DFT results

Sr$_6$Pb$_2$SO in Fm$\bar{3}$m was studied in DFT (LDA), where its B$_0$ equals 45 GPa.
InGa3Te3Se in P3m1 was studied in rVV10, where its B$_0$ equals 26 GPa.
Within SevenNet-l3i5 (machine-learned potential), Al7P6Sb in R3m is found to have a B$_0$ of 74 GPa.
Within DFT-PBEsol, RbScC$_2$O$_6$ in R$\bar{3}$ is found to have a B$_0$ of 46 GPa.
Within DFT-HSE06, Mg2LaCdP3 in P63/mmc is found to have a B$_0$ of 66 GPa.
Cd$_2$HgS$_2$Te in P3m1 was studied in DFT-HSE06, where its B$_0$ equals 50 GPa.
Within DFT-PBEsol, Mg$_2$SiGeSe$_6$ in R3 is found to have a B$_0$ of 64 GPa.
CuAuCdGeS3Te in P1 was studied in PET-OMat-S (machine-learned potential), where its B$_0$ equals 41 GPa.
AlZn$_3$ in R$\bar{3}$m was studied in DFT-HSE06 (remark: doubtful: it relaxed to a cell whose proportions differ from the given one's by over 8%), where its B$_0$ equals 72 GPa.
Within DFT-PBEsol, CrCdGaF$_6$ in P312 is found to have a B$_0$ of 36 GPa.
Within DFT-PBEsol, BaSr$_3$AsGe$_3$ in Pmm2 is found to have a B$_0$ of 38 GPa.
WTi$_3$Si$_3$Ge in Pm was studied in PET-OMat-S (machine-learned potential), where its B$_0$ equals 147 GPa.